According to DFT (LDA), a nanosheet of Ti4S4TeSe3 (remark: doubtful: the cell and its end members may not have kept one structure) has a mixing enthalpy ΔH_mix with respect to TiSSe and TiSTe in the same 2D structure of -2.990 meV/atom.
According to CHGNet 0.3.0 (machine-learned potential), a nanosheet of Ti4S4Te3Se (remark: doubtful: the cell and its end members may not have kept one structure) has a mixing enthalpy ΔH_mix with respect to TiSSe and TiSTe in the same 2D structure of -3.139 meV/atom.